HSE06 hybrid DFT gives alpha-manganese(II) molybdate [C2/m] a computed band gap of 3.81 eV.

a learned potential, Reuss's bound at 300 K, on a structure that the potential relaxed and DFT didn't gives ScNiSi [Pnma] a Reuss bulk modulus at 300 K by a learned potential of 134.3 GPa.

r2SCAN meta-GGA predicts that PtNi<sub>3</sub>Si<sub>4</sub> [P2<sub>1</sub>/m] has a density of 7.89 g/cm³, an energy above competing phases of 6 meV/atom, a cohesive energy of 5.32 eV/atom and a states at Fermi level of 0.27 per eV per atom.

r2SCAN+U gives NiMgGe<sub>2</sub>O<sub>6</sub> [C2/c] a volume of 10.8 Å³ per atom.

r2SCAN meta-GGA gives the (2 -1 0) facet of CuMn<sub>2</sub>V<sub>3</sub>P<sub>6</sub>O<sub>24</sub> [P1] (remark: may be polar) a surface energy of 0.61 J/m².

r2SCAN meta-GGA predicts that Y<sub>5</sub>Sb<sub>3</sub> [P6<sub>3</sub>/mcm] (remark: the magnetic order is undecided) has a largest atomic moment of 0.26 μB, a magnetisation of 0.07 T, a size of the spin polarisation at Fermi level of 13 % and a lead of parallel spins over the best other order of 1 meV per magnetic atom.

r2SCAN meta-GGA gives In<sub>3</sub>YSe<sub>6</sub> [R3] a volume of 26.7 Å³ per atom.

r2SCAN meta-GGA predicts that the (0 0 1) facet of Ti<sub>2</sub>Sr<sub>2</sub>BaO<sub>7</sub> [I4/mmm] has an ionization energy of 3.94 eV.

When TaBO4 (I41/amd) is measured, the density is 7.86 g/cm³ (behierite). r2SCAN meta-GGA predicts that tantalum orthoborate (TaBO<sub>4</sub>) [I4<sub>1</sub>/amd] has a density of 8.00 g/cm³, an energy above competing phases of -68 meV/atom and a cohesive energy of 7.18 eV/atom.

r2SCAN meta-GGA gives Ba3Zr2O7 [I4/mmm] a formation energy of -3.47 eV per atom.

rev-vdW-DF2 gives LaPdSb2 [P4/nmm] a magnetic moment of 0.00 μB per atom.

r2SCAN meta-GGA gives AlCdCuS<sub>3</sub> [C222<sub>1</sub>] a density of 4.04 g/cm³, an energy above competing phases of 21 meV/atom and a cohesive energy of 3.80 eV/atom.

r2SCAN meta-GGA predicts that Fe2Si [P-3m1] has a volume of 10.5 Å³ per atom.

r2SCAN+U gives Ti<sub>3</sub>Ni<sub>3</sub>Li<sub>4</sub>Sb<sub>2</sub>O<sub>16</sub> [C2/m] a bulk modulus of 119 GPa.

r2SCAN meta-GGA gives AlGaO<sub>3</sub> [R32] a bulk modulus of 246 GPa.

r2SCAN meta-GGA predicts that the (0 0 1) facet of Dy<sub>2</sub>SrO<sub>4</sub> [Pnma] (remark: 4f levels left out) has an ionization energy of 5.36 eV.

r2SCAN meta-GGA predicts that the (0 0 1) facet of Rh<sub>2</sub>ScSi<sub>2</sub> [I4/mmm] has a surface energy of 1.63 J/m².

AFQMC on cohesion (with the RPA's size correction) predicts that CdIn2SiAs4 [I-42m] has a cohesive energy by AFQMC of 3.113 eV per atom and a share of the cohesive energy that comes from correlation of 52 %.

r2SCAN meta-GGA gives CaB<sub>2</sub>C<sub>6</sub> [Amm2] a computed band gap of 0.69 eV.

As measured, LaSi (Pnma) has a formation enthalpy of -130 kJ/mol (298 K). r2SCAN meta-GGA predicts that LaSi [Cmcm] has a formation energy of -0.81 eV per atom.

r2SCAN meta-GGA gives anti-K2NiF4-type Ca<sub>4</sub>Sb<sub>2</sub>O a magnetic moment of 0.00 μB per atom.

r2SCAN meta-GGA gives RuMn<sub>2</sub>Si [F-43m] a bulk modulus of 150 GPa.

r2SCAN meta-GGA predicts that Ga<sub>2</sub>Fe<sub>3</sub>Si<sub>4</sub> [Cmcm] has a bulk modulus of 188 GPa.

r2SCAN+rVV10 predicts that Mg<sub>2</sub>Rb<sub>2</sub>S<sub>3</sub> [C2/m] has a density of 2.76 g/cm³, an energy above competing phases of 12 meV/atom and a cohesive energy of 3.64 eV/atom.